Computed values

Within r2SCAN, the Ti-terminated C49 TiSi2(010) / 7 atomic planes of Ta-terminated rock-salt TaN(111) / Ti-terminated C49 TiSi2(010) junction (bottom/middle/top, surface cell ratio 8:12:8, ε<sub>max</sub> = 2.9%, in-plane rotation of close-packed rows between adjacent crystals 11° (lower interface), 11° (upper interface)) (remark: an idealized interface) is found to have an area-normalized net Bader charge of the bottom TiSi<sub>2</sub> slab of -0.5 e/nm², a TaN net Bader charge per unit interface area of 1.0 e/nm² and a net Bader charge per area of the upper TiSi<sub>2</sub> of -0.5 e/nm².